First-principles data

1. MnPd2Al4 in R-3m: PET-OMat-S (machine-learned potential) compression modulus 121 GPa
2. W2CoPtNi2 in P4mm: DFT-PBEsol compression modulus 275 GPa
3. MnNi2Al in P4/mmm: DFT-r2SCAN compression modulus 167 GPa
4. Cs3SO4H in P-43m, on the lattice of Cs3SO4F: DFT-r2SCAN compression modulus 25 GPa
5. Sr4PbS5 in I4/m: PET-MAD-S 1.6 (machine-learned potential) compression modulus 53 GPa
6. MgCd2Hg2Se5 in I-4m2: PET-OMAD-S (machine-learned potential) compression modulus 49 GPa
7. Cu4CdHgBr8 in Amm2: DFT-PBEsol compression modulus 20 GPa
8. AuPb in P63/mmc, on the lattice of AuSn: DFT-PBEsol compression modulus 120 GPa
9. Nb7Ru in Im-3m: MACE-MPA-0 (machine-learned potential) compression modulus 199 GPa
10. Rh2Cu3 in R-3m: DFT-HSE06 compression modulus 179 GPa
11. Nb7Si in I4/mmm: MACE-MPA-0 (machine-learned potential) compression modulus 192 GPa
12. Sc2Cu2Ga in P4/mbm: PET-MAD-S 1.6 (machine-learned potential) compression modulus 83 GPa
13. Pt2Fe5Pd3 in P2/m: SevenNet-l3i5 (machine-learned potential) compression modulus 162 GPa
14. HgMg3S3Te in R3m, on the lattice of HgCd3S3Te: PET-OMat-S (machine-learned potential) compression modulus 31 GPa
15. Na2MgGeS4 in I-42m: PET-MAD-S 1.6+D3(BJ) (machine-learned potential) compression modulus 37 GPa
16. HfZr2Mg3 in I4/mmm: PET-OMAD-S (machine-learned potential) compression modulus 71 GPa
17. K3SeF in Pm-3m, on the lattice of K3TeF: PBEsol+D3(BJ) compression modulus 19 GPa
18. CsNbO3 in P4mm: SevenNet-l3i5 (machine-learned potential) compression modulus 64 GPa
19. Hf4Ru8SnGe3 in Pm-3m: PET-OMat-S (machine-learned potential) compression modulus 205 GPa
20. BaSr5O6 in C2/m: MACE-MPA-0 (machine-learned potential) compression modulus 82 GPa
21. NiAuAl4 in P3m1: EAM (force field) (remark: doubtful: it relaxed to a cell whose proportions differ from the given one's by over 8%) compression modulus 94 GPa
22. CoNi3Mn2 in P3m1: MACE-MPA-0 (machine-learned potential) compression modulus 173 GPa
23. TiNb2AlC2 in P63/mmc: PET-OMAD-S (machine-learned potential) compression modulus 174 GPa
24. SnSb in R3m: r2SCAN+rVV10 compression modulus 29 GPa
25. CdInAsTe in R3m: SG4 compression modulus 47 GPa
26. MgZrPd2 in P63/mmc: DFT-HSE06 compression modulus 127 GPa
27. CoTi2O4 in Fd-3m: MACE-MPA-0 (machine-learned potential) compression modulus 163 GPa
28. Co6In5Al in Cmmm: MACE-MPA-0 (machine-learned potential) compression modulus 132 GPa
29. RbNaZnO2 in C2/c: MACE-MPA-0 (machine-learned potential) compression modulus 49 GPa
30. AuGa in Pnma: DFT-PBEsol compression modulus 109 GPa
31. Cu4Sn2Te5S in Cm: MACE-MPA-0 (machine-learned potential) compression modulus 18 GPa
32. kotulskite (PdTe): DFT-PBEsol compression modulus 117 GPa